{"compound": "Zn2Si2PSb2As", "space_group": "P1", "system": "P1 order with 50% unlike pairs", "method": "PET-MAD-S 1.6 (machine-learned potential)", "mean atomic volume [A^3/atom]": 23.7}